Zn5SeTe4 [I-4], (100) surface, 14.2 Å film
functional: HSE06@PBE
ionization energy: 5.75 eV

stishovite (SiO2) [P42/mnm], (100) surface, 12.7 Å film
functional: r2SCAN
ionization energy: 8.97 eV
observed: SiO2 (amorphous): ionisation energy = 9.4 eV

coloradoite (mercury telluride), (110)-oriented surface, film 9.4 angstroms in thickness
functional: PBE
ionization energy: 4.99 eV
observed: HgTe (F-43m): ionisation energy = 5.5 eV (photoelectric threshold)

r-boron nitride [R3m], atomically thin sheet, 1 layer thick
functional: HSE06
ionization energy: 6.64 eV

trigonal AuScSSe [P3m1], atomically thin sheet, 1 layer thick
functional: rSCAN
remark: doubtful
ionization energy: 5.26 eV

trigonal Hg₂ZnS₂Se [P3m1], (11-20)-oriented surface, film 6.2 angstroms in thickness
functional: HSE06+D4
ionization energy: 6.23 eV

monoclinic MnZnBr₄ [P2/m], atomically thin sheet, number of layers: 2
functional: HSE06
ionization energy: 7.23 eV

PbO (lead(II) oxide), neutral vacant O site (Va_O) in a sheet, 36 atoms per supercell
functional: r2SCAN
ionization energy: 3.31 eV